Calculated properties

With GGA-PBE, we obtain for a 2D form of SnS₂ a unit cell dimension a of 3.699 angstrom, a mean distance to the closest neighbouring atom of 2.598 angstrom, a height difference Δz between the highest and lowest atoms of 2.958 angstrom, a shortest Sn–X distance (X in the first shell) of 2.598 angstrom and a longest Sn–X distance (X = first-shell neighbor) of 2.598 angstrom. With GGA-PBEsol, we obtain for CuAl5 (space group P-3m1) (-1.5% uniaxial strain along [0001]) a unit cell dimension a of 2.822 angstrom, a unit-cell parameter c of 26.46 angstrom, a density of 3.611 g cm⁻³, a mean distance to the closest neighbouring atom of 2.694 angstrom, a shortest Al–X distance (X in the first shell) of 2.565 angstrom and a longest Al–X distance (X = first-shell neighbor) of 2.848 angstrom. With GGA-PBEsol, we obtain for WTi4C5 (space group R-3m) (-2.25% biaxial strain in the (0001) plane) a unit cell dimension a of 2.970 angstrom, a unit-cell parameter c of 37.91 angstrom, a density of 7.488 g cm⁻³, a mean distance to the closest neighbouring atom of 2.124 angstrom, a shortest W–X distance (X in the first shell) of 2.142 angstrom and a longest W–X distance (X = first-shell neighbor) of 2.142 angstrom. With r²SCAN, we obtain for MgZnHgTe3 (space group Imm2) (-1% biaxial strain in the (001) plane) a unit cell dimension a of 4.460 angstrom, a unit-cell edge length b of 4.476 angstrom, a unit-cell parameter c of 19.41 angstrom, a density of 5.770 g cm⁻³, a mean distance to the closest neighbouring atom of 2.729 angstrom and a shortest Hg–X distance (X in the first shell) of 2.822 angstrom. Calculations on ZrSiC2 (space group P3m1) (+1% uniaxial strain along [1-100]) with GGA-PBE yield a unit cell dimension a of 3.365 angstrom, a unit-cell parameter c of 11.11 angstrom, a density of 4.397 g cm⁻³, a mean distance to the closest neighbouring atom of 1.991 angstrom, a shortest Si–X distance (X in the first shell) of 1.858 angstrom and a longest Si–X distance (X = first-shell neighbor) of 2.031 angstrom. Measurements on unstrained HgGa2Se4 (I-4) find a = 5.7 Å. Measurements on unstrained HgGa2Se4 (defect chalcopyrite, I-4) find a density of 6.18 g/cm³. With r²SCAN, we obtain for defect chalcopyrite HgGa2Se4 (space group I-4) (-1% biaxial strain in the (001) plane) a unit cell dimension a of 5.753 angstrom, a unit-cell parameter c of 10.97 angstrom, a density of 5.999 g cm⁻³, a mean distance to the closest neighbouring atom of 2.457 angstrom, a shortest Ga–X distance (X in the first shell) of 2.420 angstrom and a longest Ga–X distance (X = first-shell neighbor) of 2.427 angstrom. With GGA-PBE, we obtain for Tl₃SbCl₆ (space group No. 225) (external pressure of 1.5 GPa) a unit cell dimension a of 11.05 angstrom, a density of 4.661 g cm⁻³, a mean distance to the closest neighbouring atom of 2.909 angstrom, a shortest Tl–X distance (X in the first shell) of 2.902 angstrom, a longest Tl–X distance (X = first-shell neighbor) of 3.910 angstrom and a relative volume change of -6.845 %. With GGA-PBEsol, we obtain for GaAlO3 (space group Cm) (-1.5% biaxial strain in the (001) plane) a unit cell dimension a of 11.86 angstrom, a unit-cell edge length b of 2.939 angstrom, a unit-cell parameter c of 5.792 angstrom, a density of 4.904 g cm⁻³, a mean distance to the closest neighbouring atom of 1.821 angstrom and a shortest Ga–X distance (X in the first shell) of 1.818 angstrom. With GGA-PBE, we obtain for MoTi₃N₂ (space group No. 44) ((001) plane strained biaxially by -3%) a unit cell dimension a of 4.042 angstrom, a unit-cell edge length b of 4.064 angstrom, a unit-cell parameter c of 8.842 angstrom, a density of 6.118 g cm⁻³, a mean distance to the closest neighbouring atom of 2.029 angstrom and a shortest Mo–X distance (X in the first shell) of 2.031 angstrom. With GGA-PBEsol, we obtain for In2GaAlN4 (space group P3m1) (+2.4% uniaxial strain along [0001]) a unit cell dimension a of 3.314 angstrom, a unit-cell parameter c of 11.20 angstrom, a density of 5.959 g cm⁻³, a mean distance to the closest neighbouring atom of 2.003 angstrom, a shortest N–X distance (X in the first shell) of 1.907 angstrom and a longest N–X distance (X = first-shell neighbor) of 2.212 angstrom. With GGA-PBEsol, we obtain for IrLaKO₄ (space group No. 107) ((110) plane strained biaxially by -0.75%) a unit cell dimension a of 3.905 angstrom, a unit-cell parameter c of 12.42 angstrom, a density of 7.616 g cm⁻³, a mean distance to the closest neighbouring atom of 2.097 angstrom, a shortest Ir–X distance (X in the first shell) of 1.972 angstrom and a longest Ir–X distance (X = first-shell neighbor) of 2.047 angstrom. When unstrained RhTi (CuAu type, P4/mmm) is measured, a = 4.173 Å. When unstrained RhTi (phase not stated) is measured, the density is 8.31 g/cm³. Calculations on tetragonal RhTi ((001) plane strained biaxially by +3.6%) with r²SCAN yield a unit cell dimension a of 3.047 angstrom, a unit-cell parameter c of 3.217 angstrom, a density of 8.383 g cm⁻³, a mean distance to the closest neighbouring atom of 2.689 angstrom, a shortest Rh–X distance (X in the first shell) of 2.689 angstrom and a longest Rh–X distance (X = first-shell neighbor) of 3.047 angstrom. Calculations on SnIn₂Ag (space group No. 65) with DFT-LDA yield a unit cell dimension a of 3.187 angstrom, a unit-cell edge length b of 5.482 angstrom, a unit-cell parameter c of 10.33 angstrom, a density of 8.399 g cm⁻³ and a mean distance to the closest neighbouring atom of 2.924 angstrom. With GGA-PBEsol, we obtain for Co2NiSi6 (space group Immm) a unit cell dimension a of 3.760 angstrom, a unit-cell edge length b of 5.334 angstrom, a unit-cell parameter c of 11.30 angstrom, a density of 5.058 g cm⁻³, a mean distance to the closest neighbouring atom of 2.298 angstrom and a shortest Ni–X distance (X in the first shell) of 2.316 angstrom. Calculations on HgNi₅Tb (space group No. 166) with GGA-PBE yield a unit cell dimension a of 4.868 angstrom and a unit-cell parameter c of 29.53 angstrom. Experimentally, SiC (carborundum) at ambient pressure has a density of 3.17 g/cm³. With r²SCAN, we obtain for SiC (space group No. 51) (external pressure of 8 GPa) a unit cell dimension a of 2.597 angstrom, a unit-cell edge length b of 3.067 angstrom, a unit-cell parameter c of 5.065 angstrom, a density of 3.302 g cm⁻³, a mean distance to the closest neighbouring atom of 1.735 angstrom and a shortest C–X distance (X in the first shell) of 1.555 angstrom.